Simulation summary

DFT (r2SCAN) gives BiMnLi [P4/nmm] a r²SCAN-calculated μ_0M_s of 0.00 T.
DFT (r2SCAN) gives CoHfAs$_2$ [P-3m1] a r²SCAN-calculated μ_0M_s of 0.20 T.
DFT (r2SCAN) predicts that MnRb$_2$Cl$_4$ [I4/mmm] has a r²SCAN-calculated μ_0M_s of 0.00 T.
DFT (r2SCAN) gives SnCo$_2$Sc [Fm-3m] a r²SCAN-calculated μ_0M_s of 0.00 T.
DFT (r2SCAN) gives CrTlF$_4$ [P4/mbm] a r²SCAN-calculated μ_0M_s of 0.00 T.
DFT (r2SCAN) predicts that Cs2KFeF6 [Fm-3m] has a r²SCAN-calculated μ_0M_s of 0.32 T.
DFT (r2SCAN) predicts that FeSbO3 [P4mm] has a r²SCAN-calculated μ_0M_s of 0.00 T.
DFT (r2SCAN) predicts that VReBr6 [R3] has a r²SCAN-calculated μ_0M_s of 0.00 T.
DFT (r2SCAN) predicts that Bi$_2$MnMgBa [P3m1] has a r²SCAN-calculated μ_0M_s of 0.00 T.
DFT (r2SCAN) gives OsThCrO$_6$ [P312] a r²SCAN-calculated μ_0M_s of 0.00 T.
DFT (r2SCAN) predicts that FeAuF4 [Pmna] has a r²SCAN-calculated μ_0M_s of 0.00 T.
DFT (r2SCAN) gives CrOCl [Pmmn] a r²SCAN-calculated μ_0M_s of 0.74 T.
DFT (r2SCAN) gives MnAcGe [I4$_1$md] a r²SCAN-calculated μ_0M_s of 0.00 T.
DFT (r2SCAN) predicts that Fe$_2$PoO$_5$ [P4/mmm] has a r²SCAN-calculated μ_0M_s of 0.00 T.
DFT (r2SCAN) gives Sr2MnBi2 [P-6m2] a r²SCAN-calculated μ_0M_s of 0.00 T.
DFT (r2SCAN) predicts that RbLiOs2O6 [P63/mmc] has a r²SCAN-calculated μ_0M_s of 0.00 T.